First-principles data

[r²SCAN+rVV10] C₆H₄CsNO₃ [P2₁/c, no. 14]: computed band gap = 2.98 eV
[r²SCAN+U] Cs₂BaPu₃O₁₂ [P1̄, no. 2]: E_VBM − E_VBM(opposite spin) = 0.24 eV, E_CBM(opposite spin) − E_CBM = 0.05 eV
[r²SCAN shifted to the HSE06 gap] melilite-type Sr₂MgSi₂O₇: E_onset (direct absorption, α = 1/μm) = 6.90 eV, computed E_onset − Eg = 0.58 eV, E_onset (direct absorption, α = 10/μm) = 7.57 eV, α at 589 nm (direct transitions only) = 0.00 per μm, ideal PCE at 0.5 μm absorber thickness (direct transitions only) = 0.0 %
[r2SCAN meta-GGA] YCoGa3Ge [I4mm]: shear modulus = 56.9 GPa, elastic modulus (E) = 143 GPa, Poisson's ratio (μ) = 0.26, crystallographic density Dx = 6.90 g/cm³, K = 97.1 GPa, universal elastic anisotropy index = 0.13
[r2SCAN meta-GGA] Zr₃Rh₄Ge₂Si₂ [Immm, no. 71]: Im ε_inter at ħω = 3 eV = 16, Im ε_inter at ħω = 5 eV = 9.5
[r2SCAN meta-GGA] Ba₂CdTeO₆ [R3̄, no. 148]: energy separation between the two highest valence bands = 0.00 eV
[HSE06 hybrid DFT] DyTeI [Pmmn] (remark: 4f levels left out): computed minimum vertical gap between the valence and conduction bands = 2.02 eV, computed band-gap energy (incl. SOC) = 1.74 eV, computed smallest same-k valence-to-conduction gap with SOC = 1.77 eV
[r2SCAN meta-GGA] Sc4Au3Ga [R-3m]: shear modulus = 39.3 GPa, elastic modulus (E) = 105 GPa, Poisson's ratio (μ) = 0.34, crystallographic density Dx = 9.05 g/cm³, K = 108 GPa, universal elastic anisotropy index = 1.0